Computed values

Within r²SCAN+rVV10 with HSE06 band edges, interstitial Mo in In3AlAs4 in P-43m (an ordered alloy, in the growth that favours it most, with chemical potentials relative to the elements of -0.12 eV for Mo) (remark: a lower state may be missing; an unsure finite-size correction; not checked against measurements) is found to have a ΔEf(q = +4) with the Fermi energy at the VBM of 2.72 eV and a ΔEf(q = +3) with the Fermi energy at the VBM of 2.27 eV.
The point defect Ru_i in diamond (carbon) (in the growth that favours it most, with chemical potentials relative to the elements of 0 eV for Ru) was studied in r²SCAN with HSE06 band edges (remark: a lower state may be missing; not converged with the cell's size; not checked against measurements), where its ΔEf(q = +1) with the Fermi energy at the VBM equals 17.42 eV, its ΔEf(q = 0) with the Fermi energy at the VBM equals 19.88 eV, its ΔEf(q = -1) with the Fermi energy at the VBM equals 23.65 eV and its E_form (EF at midgap) equals 19.88 eV.
The point defect As_i in rhombohedral yttrium oxyfluoride (in the growth that favours it most, with chemical potentials relative to the elements of 0 eV for As) was studied in r²SCAN with HSE06 band edges (remark: a lower state may be missing; the guest may have taken a host atom's site; an unsure finite-size correction; not checked against measurements), where its ΔEf(q = +5) with the Fermi energy at the VBM equals -5.90 eV, its ΔEf(q = +3) with the Fermi energy at the VBM equals -3.38 eV and its E_form (EF at midgap) equals 6.57 eV.
The point defect Si_Mg in rutile magnesium fluoride in P42/mnm, tetragonal (in the growth that favours it most, with chemical potentials relative to the elements of 0 eV for Si and -2.82 eV for Mg) was studied in r²SCAN with HSE06 band edges (remark: not checked against measurements), where its ΔEf(q = +1) with the Fermi energy at the VBM equals -2.17 eV and its ΔEf(q = 0) with the Fermi energy at the VBM equals 3.88 eV.
Within HSE06, the point defect Si_F in cubic calcium fluoride (with the pure elements as reservoirs) (remark: an unsure finite-size correction; not checked against measurements) is found to have a ΔEf(q = +5) with the Fermi energy at the VBM of -14.61 eV.
Within r²SCAN with HSE06 band edges, the point defect Ni_i in aluminum arsenide (in the growth that favours it most, with chemical potentials relative to the elements of -0.35 eV for Ni) (remark: a lower state may be missing; not checked against measurements) is found to have a ΔEf(q = +2) with the Fermi energy at the VBM of 1.12 eV, a ΔEf(q = +1) with the Fermi energy at the VBM of 1.06 eV, a ΔEf(q = 0) with the Fermi energy at the VBM of 1.67 eV, a ΔEf(q = -2) with the Fermi energy at the VBM of 6.48 eV and an E_form (EF at midgap) of 1.67 eV.
Within r²SCAN with HSE06 band edges, the point defect Te_C in 3C-silicon carbide (in the growth that favours it most, with chemical potentials relative to the elements of -0.21 eV for Te and -0.59 eV for C) (remark: not converged with the cell's size; an unsure finite-size correction; not checked against measurements) is found to have a ΔEf(q = +2) with the Fermi energy at the VBM of 3.33 eV and an E_form (EF at midgap) of 5.55 eV.
Zr on Y's site in cubic Y2O3 in Ia-3 (on the 8a site with 6 O neighbours at a mean 2.28 Å, in the growth that favours it most, with chemical potentials relative to the elements of -0.19 eV for Zr and -1.24 eV for Y) was studied in r²SCAN with HSE06 band edges (remark: not checked against measurements), where its ΔEf(q = +1) with the Fermi energy at the VBM equals -4.23 eV, its ΔEf(q = -1) with the Fermi energy at the VBM equals 6.16 eV and its E_form (EF at midgap) equals -1.40 eV.
Within r²SCAN with HSE06 band edges + a polaron self-interaction correction, the point defect Mg_i in rutile titania (in the growth that favours it most, with chemical potentials relative to the elements of -2.63 eV for Mg) (remark: a lower state may be missing; not checked against measurements) is found to have a ΔEf(q = +1) with the Fermi energy at the VBM of -1.16 eV.
The point defect Re_Zn in indium gallium zinc oxide in R3m, rhombohedral (in the growth that favours it most, with chemical potentials relative to the elements of 0 eV for Re and -0.82 eV for Zn) was studied in r²SCAN with HSE06 band edges (remark: an unsure finite-size correction; not checked against measurements), where its ΔEf(q = +5) with the Fermi energy at the VBM equals -6.50 eV, its ΔEf(q = +4) with the Fermi energy at the VBM equals -6.33 eV, its ΔEf(q = +3) with the Fermi energy at the VBM equals -5.42 eV and its E_form (EF at midgap) equals -0.88 eV.
Within r²SCAN with HSE06 band edges, the point defect Cr_Al in Al7GaN8 in Cm, monoclinic (an ordered alloy, on the 4b site with 4 N neighbours at a mean 1.89 Å, in the growth that favours it most, with chemical potentials relative to the elements of -0.46 eV for Cr and -1.97 eV for Al) (remark: not checked against measurements) is found to have a ΔEf(q = +2) with the Fermi energy at the VBM of -1.66 eV, a ΔEf(q = +1) with the Fermi energy at the VBM of -1.06 eV, a ΔEf(q = 0) with the Fermi energy at the VBM of 1.74 eV, a ΔEf(q = -1) with the Fermi energy at the VBM of 5.71 eV, a ΔEf(q = -2) with the Fermi energy at the VBM of 10.79 eV and an E_form (EF at midgap) of 1.56 eV.
The point defect Sb_Se in zinc(II) selenide (in the growth that favours it most, with chemical potentials relative to the elements of -0.15 eV for Sb and -1.7 eV for Se) was studied in r²SCAN with HSE06 band edges (remark: not checked against measurements), where its ΔEf(q = +1) with the Fermi energy at the VBM equals 0.77 eV, its ΔEf(q = -1) with the Fermi energy at the VBM equals 2.31 eV and its E_form (EF at midgap) equals 1.10 eV.
The point defect I_Se in GeAsSe in Pnna, orthorhombic (in the growth that favours it most, with chemical potentials relative to the elements of -1.06 eV for I and -0.5 eV for Se) was studied in r²SCAN+rVV10 with HSE06 band edges (remark: not checked against measurements), where its ΔEf(q = +1) with the Fermi energy at the VBM equals 0.45 eV, its ΔEf(q = 0) with the Fermi energy at the VBM equals 2.08 eV, its ΔEf(q = -1) with the Fermi energy at the VBM equals 3.57 eV and its E_form (EF at midgap) equals 1.59 eV.
Within r²SCAN with HSE06 band edges, the point defect Si_O in ferroelectric orthorhombic hafnium dioxide (on the 4a site with 3 Hf + 1 O neighbours at a mean 2.21 Å, in the growth that favours it most, with chemical potentials relative to the elements of 0 eV for Si and -4.82 eV for O) (remark: not checked against measurements) is found to have a ΔEf(q = +3) with the Fermi energy at the VBM of -4.87 eV, a ΔEf(q = +2) with the Fermi energy at the VBM of -1.82 eV, a ΔEf(q = +1) with the Fermi energy at the VBM of 2.09 eV, a ΔEf(q = 0) with the Fermi energy at the VBM of 6.01 eV, a ΔEf(q = -1) with the Fermi energy at the VBM of 10.65 eV and a ΔEf(q = -2) with the Fermi energy at the VBM of 15.19 eV.
The point defect Al_Li in ferroelectric lithium tantalate (in the growth that favours it most, with chemical potentials relative to the elements of -1.86 eV for Al and -1.64 eV for Li) was studied in r²SCAN with HSE06 band edges (remark: not checked against measurements), where its ΔEf(q = +2) with the Fermi energy at the VBM equals -8.06 eV and its E_form (EF at midgap) equals -2.62 eV.
Within r²SCAN with HSE06 band edges, interstitial As in rhombohedral BaTiO3 in R3m (in the growth that favours it most, with chemical potentials relative to the elements of 0 eV for As) (remark: a lower state may be missing; an unsure finite-size correction; not checked against measurements) is found to have a ΔEf(q = +5) with the Fermi energy at the VBM of -4.31 eV.